First-principles data

When MgMn4Se2Te3 in No. 119 is calculated with HSE06 hybrid DFT, the calculated band gap is 1.70 eV.
When ZrPd2Au in No. 139 (at 5 GPa) is calculated with WC, the calculated band gap is 0.00 eV.
We ran CAM-B3LYP on Na2LiAsSe4 in No. 82 and found that its calculated band gap is 4.74 eV.
When La3ZnIn2 in No. 123 is calculated with HSE06 hybrid DFT, the calculated band gap is 0.00 eV.
When MgAs2 in No. 98 (at 2 GPa) is calculated with r2SCAN meta-GGA, the calculated band gap is 1.21 eV.
When Ca4AsP11 in No. 1 (+2% biaxial strain in the (100) plane) is calculated with HSE06 hybrid DFT, the calculated band gap is 1.75 eV.
We ran r2SCAN meta-GGA on PtPdCoNi3 in R3m and found that its calculated band gap is 0.00 eV.
When Cu2MgSiSe2Te2 in No. 5 is calculated with HSE06 hybrid DFT, the calculated band gap is 1.80 eV.
We ran HSE06+D3(BJ) on SeS2 in C2 (+1.5% uniaxial strain along [010]) and found that its calculated band gap is 2.35 eV.
When WO3 in No. 113 (-1.5% biaxial strain in the (001) plane) is calculated with HSE06 hybrid DFT, the calculated band gap is 2.16 eV. When unstrained WO3 (P21/c) is measured, the band gap is 2.6 eV (bulk).
We ran DFT (PBEsol) on MoNi3 in No. 223 and found that its calculated band gap is 0.00 eV.
When tetragonal scheelite BiVO4 is calculated with HISS, the calculated band gap is 3.79 eV.
When VMo3N4 in P-3m1 is calculated with DFT (PBEsol), the calculated band gap is 0.00 eV.
We ran HISS on Sc2InGaN4 in C2/m and found that its calculated band gap is 3.56 eV.
We ran PBEsol+DMFT on NiLi3 in No. 123 and found that its calculated band gap is 0.00 eV.
We ran r2SCAN meta-GGA on W4Mo in No. 69 (+0.8% uniaxial strain along [010]) and found that its calculated band gap is 0.00 eV.